First-principles data

| compound | symmetry | case | method | remark | result |
|---|---|---|---|---|---|
| BaZnGaSn2 | I-4m2 | - | HSE | doubtful: it includes the strain energy of another functional's geometry | enthalpy of formation -0.40 eV atom⁻¹ |
| LaPdGe2Si | I4mm | - | AM05 | - | lowest optical phonon frequency at Γ (imaginary shown as negative) 99.91 cm⁻¹ |
| ordered Sc0.75Al0.25N | Pm-3m | at 2 GPa | vdW-DF-C09 | - | calculated minimum direct band gap 0.321 eV |
| ordered Sn0.5Ge2.5C | Cmm2 | at 2 GPa | r²SCAN | - | V/N 17.8 Å^3/atom |
| CaCo2GeP | I4mm | lattice parameters set to SrCo2GeP values | GGA-PBEsol | - | resistivity ρ at 300 K 32.2 μΩ cm |
| Al4N3P | P-43m | at 16 GPa | r²SCAN | - | calculated E_gap 0.00 eV |
| ZnCd2C3N6 | C2/m | - | GGA-PBEsol | doubtful | m_e* 0.71 m₀ |
| W2Mo2S7Se | P3m1 | - | rVV10 | - | B_0 58 GPa |
| Zr2RhHg | P4/mmm | - | optB86b-vdW | doubtful: it relaxed to a cell whose proportions differ from the given one's by over 8% | enthalpy of formation -0.47 eV atom⁻¹ |
| K2HOCl | P2_1/m | +1% strain applied along the [001] axis | sX-LDA | - | calculated E_gap 5.03 eV |
| Pd5Sn7 | I4mm | -4.5% uniaxial strain along [100] | HSE | - | electronic density of states near the Fermi level (within about 0.4 eV) 0.290 states/eV per atom; strain energy E_s 13.60 meV/atom; tension-positive uniaxial stress -4.666 GPa |
| Ni2CuGa | I-4m2 | lattice parameters set to Ni2CuAl values | r²SCAN | - | electronic density of states near the Fermi level (within about 0.2 eV) 0.518 states/eV per atom; average band velocity magnitude at E_F 4.987 10⁵ m/s; largest on-site spin moment 0.000 μ_B; orientationally averaged unscreened plasma frequency 5.714 eV; ab-plane unscreened plasma frequency 5.102 eV; free-carrier plasma energy in the c direction 6.775 eV |
| K2TiTaO6 | Fm-3m | - | GGA-PBEsol | - | electronic density of states near the Fermi level (within about 0.2 eV) 0.467 states/eV per atom; Voigt–Reuss–Hill shear modulus 106.2 GPa; polycrystalline Young's modulus (Hill) 265.2 GPa; stiffness matrix element C11 369.9 GPa; stiffness matrix element C12 78.97 GPa; stiffness matrix element C44 85.86 GPa |
| Mo3SSe4Te | Cm | under biaxial strain of -1.2% in the (100) plane | r²SCAN+D3(BJ) | - | lowest optical phonon frequency at Γ (imaginary shown as negative) 87.57 cm⁻¹ |
| Pb3ZnSTe2Se | Pm | - | HSE | - | minimum first-shell coordination distance d_min of S 2.775 Å; maximum first-shell S–neighbour separation r_max 2.822 Å |
| Al4NP2As | Pm | - | LDA | - | V/N 17.5 Å^3/atom |
| HgZn3Se2Te2 | P3m1 | +1.5% uniaxial strain along [11-20] | r²SCAN | - | V/N 27.4 Å^3/atom |
| Ga4P2AsSb | Pmm2 | - | r²SCAN | - | enthalpy of formation -0.39 eV atom⁻¹ |
| Mg3HfZr2Ir3Al3 | Imm2 | - | r²SCAN+D3(BJ)-ATM | doubtful | direction-averaged hole mass m_h (harmonic mean) 0.608 m₀ |
| In6P4SbAs | Cm | - | GFN1-xTB (tight binding) | - | V/N 27.9 Å^3/atom |
| GaAl6BN8 | P-4m2 | - | GGA-PBEsol | - | enthalpy of formation -1.27 eV atom⁻¹ |
| NaZnSeH | R-3m | -1.5% biaxial strain in the (11-20) plane | PET-OMAD-S (machine-learned potential) | - | V/N 17.7 Å^3/atom |
| CoV | P4/mmm | - | r²SCAN | - | unit-cell parameter a 2.578 Å; c-axis lattice parameter 3.433 Å; crystal density 7.996 g/cm3; mean nearest-neighbour (NN) spacing 2.504 Å; average distance between V and its 12 nearest neighbours 2.529 Å |
| KGeP | P3m1 | - | HSE | - | calculated E_gap 1.36 eV |